First-principles data

Crystal  Symmetry  System  Theory  Remark  Result
MgZnO2  P3m1  (11-20) surface, 9.9 Å film  DFT (r2SCAN)  -  surface formation energy 1.34 J/m²
L12 Fe3Ga  Pm-3m  (111) surface, 8.4 Å film  DFT (LDA)  -  density of states N(E) averaged over approximately EF ± 0.2 eV 1.076 states/eV per atom; spin polarization near the Fermi level 3.44 %; maximum local spin moment 1.996 μB
SrMg2As2  P-3m1  Sb_Mg defect, under -3% of biaxial strain in the (0001) plane (on the ordered crystal's own axes), 1 in 12  DFT (PBEsol)  doubtful: it includes the strain energy of another functional's geometry  substitution energy 2.90 eV
hafnium silicon telluride (HfSiTe)  P4/nmm  (100) slab, 3.7 Å film  WC  -  workfunction 4.47 eV